Simulation summary

Calculations on a 6-atom Al cluster on bare MgO(100) (unreacted with the surface) with r²SCAN+rVV10 (remark: this method missed its lab check) yield an energy of the heaped or upright form less the flat-lying form of 0.01 eV. Calculations on a 6-atom In cluster on bare ZrN(100) (unreacted with the surface) with r²SCAN+rVV10 (remark: this method missed its lab check; the program warned about an electronic state) yield an energy of the heaped or upright form less the flat-lying form of 0.60 eV. Calculations on graphene with an adsorbed Ir_5 cluster (adsorption only, no surface reaction) with r²SCAN+rVV10 (remark: this method missed its lab check; the flat form isn't level) yield an energy of the heaped or upright form less the flat-lying form of -1.34 eV. Calculations on Ir_3/TiN(100) (clean surface) (adsorption only, no surface reaction) with GGA-PBEsol (remark: the same calculation in r2SCAN+rVV10 missed its lab check) yield an energy of the heaped or upright form less the flat-lying form of -0.08 eV. With r²SCAN+rVV10, we obtain for a 5-atom Ti cluster on Ir(111) (unreacted with the surface) (remark: this method missed its lab check) an energy of the heaped or upright form less the flat-lying form of 2.56 eV. Calculations on a 5-atom Ir cluster on the bare α-Al₂O₃(0001) surface (adsorption only, no surface reaction) with GGA-PBEsol (remark: the same calculation in r2SCAN+rVV10 missed its lab check; the flat form isn't level) yield an energy of the heaped or upright form less the flat-lying form of -0.16 eV. Calculations on Sb5 cluster adsorbed on monolayer WSe₂ (adsorption only, no surface reaction) with rev-vdW-DF2 (remark: the same calculation in r2SCAN+rVV10 missed its lab check) yield an energy of the heaped or upright form less the flat-lying form of -0.81 eV. With r²SCAN+rVV10, we obtain for 3-atom Ru nucleus on a substrate-free MoS₂ monolayer with one S vacancy for every 16 top S sites (adsorption only, no surface reaction) (remark: this method missed its lab check) an energy of the heaped or upright form less the flat-lying form of 1.24 eV. Calculations on a cluster of 5 ruthenium atoms on the (101) face of α-cristobalite SiO₂ bearing 4.9 NH₂ groups per square nanometer (adsorption only, no surface reaction) with r²SCAN+rVV10 (remark: this method missed its lab check; may include a change of the surface itself; the surface is metastable, as it has a lower form) yield an energy of the heaped or upright form less the flat-lying form of -1.94 eV. With RPBE, we obtain for Mg3 cluster on W(110) (adsorption only, no surface reaction) (remark: the same calculation in r2SCAN+rVV10 missed its lab check; a much lower form may have been missed; the program warned about an electronic state) an energy of the heaped or upright form less the flat-lying form of 3.04 eV. Calculations on a 4-atom Bi cluster on Cu(111) (unreacted with the surface) with GGA-PBEsol (remark: the same calculation in r2SCAN+rVV10 missed its lab check; a larger cell may hold a lower, longer shape) yield an energy of the heaped or upright form less the flat-lying form of 2.03 eV. With r²SCAN+rVV10, we obtain for Bi 6-atom cluster on dimerized Si(100)-(2×1) carrying a single H on every dimer atom (adsorption only, no surface reaction) (remark: this method missed its lab check; the flat form isn't level) an energy of the heaped or upright form less the flat-lying form of -1.96 eV.